First-principles data

HfZrPtN (P-6m2) | r2SCAN-L | D(E) averaged from about 0.2 eV below to about 0.2 eV above EF 0.750 states/eV per atom
omega-phase Nb, +3% strain along the [1-100] axis, no transverse cell relaxation | rMS-RPBEl | D(E) averaged from about 0.2 eV below to about 0.2 eV above EF 1.013 states/eV per atom | ⟨vF⟩ 4.418 10⁵ m/s | ΔE vs. the undeformed cell 11.44 meV/atom | uniaxial stress (tension positive) 7.205 GPa
Hf4ZnGeC2 (P-6m2) | r²SCAN (remark: doubtful: the average over energy may be far from the value at the Fermi level itself, and can even change the other way) | D(E) averaged from about 0.2 eV below to about 0.2 eV above EF 0.375 states/eV per atom
Ba2Rh (Fm-3m), cell parameters taken from Sr2Rh | HSE06 | D(E) averaged from about 0.2 eV below to about 0.2 eV above EF 0.713 states/eV per atom | ⟨vF⟩ 4.276 10⁵ m/s
SrPdSb (P-6m2), uniaxial strain ε = +2% along [1-100] | HSE06 | D(E) averaged from about 0.2 eV below to about 0.2 eV above EF 0.461 states/eV per atom | ⟨vF⟩ 6.429 10⁵ m/s | ΔE vs. the undeformed cell 1.045 meV/atom | uniaxial stress (tension positive) 0.699 GPa
GdSnO (P4/nmm) | HSE06 | D(E) averaged from about 0.2 eV below to about 0.2 eV above EF 0.188 states/eV per atom | spin polarisation near the Fermi level 1.10 % | Hill shear modulus 36.03 GPa | Young's modulus (Voigt–Reuss–Hill average) 92.73 GPa | second-order elastic constant C11 125.9 GPa | second-order elastic constant C12 39.01 GPa
MgCuInSn (P3m1) | r²SCAN | D(E) averaged from about 0.2 eV below to about 0.2 eV above EF 0.247 states/eV per atom | directionally averaged bare plasma frequency 5.480 eV | Drude ħω_p (ab-plane component) 5.558 eV | unscreened plasma frequency along c 5.321 eV | product of resistivity and electron mean free path, averaged over directions 16.83 10⁻¹⁶ Ω m² | basal-plane ρλ 16.37 10⁻¹⁶ Ω m²
ZrNbSi (Ima2), cell parameters taken from ZrWSi | HSE03+SOC | D(E) averaged from about 0.2 eV below to about 0.2 eV above EF 0.521 states/eV per atom
Ti2MnVPt4 (Cmmm) | GGA-PBEsol (remark: doubtful) | D(E) averaged from about 0.2 eV below to about 0.2 eV above EF 0.858 states/eV per atom | spin polarisation near the Fermi level -16.79 % | Hill shear modulus 114.8 GPa | Young's modulus (Voigt–Reuss–Hill average) 293.8 GPa | largest local magnetic moment (spin contribution) 3.129 Bohr magnetons | Poisson's ratio (Hill) 0.280
La2Ge2Te (R-3m) | LDA | D(E) averaged from about 0.2 eV below to about 0.2 eV above EF 0.369 states/eV per atom
YAu4CuGa2 (P4/mmm) | r2SCAN+SOC | D(E) averaged from about 0.2 eV below to about 0.2 eV above EF 0.357 states/eV per atom
Co2SnGe2 (P-3m1) | BLYP | D(E) averaged from about 0.2 eV below to about 0.2 eV above EF 0.741 states/eV per atom